Calculated properties

[DFT (PBEsol)] orthorhombic nickel monosilicide (NiSi) (Pnma, No. 62), MnP-type phase, cell edges b < a < c, uniaxial strain ⊥ (001), laterally clamped (remark: not well converged with the k-mesh, so an early peak may not be real): tensile Cauchy stress σ at a strain of 1.2% = 2.93 GPa, tensile Cauchy stress σ at a strain of 3% = 6.97 GPa, tensile Cauchy stress σ at a strain of 6% = 12.6 GPa, tensile Cauchy stress σ at a strain of 9% = 16.8 GPa
[DFT (r2SCAN)] cubic ruthenium metal (Ru) (Fm-3m, No. 225), [211] tensile deformation with full transverse and shear relaxation (remark: past the first instability in r2SCAN): tensile Cauchy stress σ at a strain of 7.5% = 30.4 GPa, tensile Cauchy stress σ at a strain of 10% = 37.2 GPa, tensile Cauchy stress σ at a strain of 12.5% = 42.2 GPa, tensile Cauchy stress σ at a strain of 15% = 45.6 GPa, tensile Cauchy stress σ at a strain of 17.5% = 47.4 GPa, tensile Cauchy stress σ at a strain of 19% = 47.6 GPa
[RPBE] cubic cobalt aluminide (CoAl) (Pm-3m, No. 221), [110] tensile deformation with full transverse and shear relaxation (remark: past the first instability in r2SCAN): tensile Cauchy stress σ at a strain of 27.5% = 32.4 GPa, tensile Cauchy stress σ at a strain of 30% = 31.9 GPa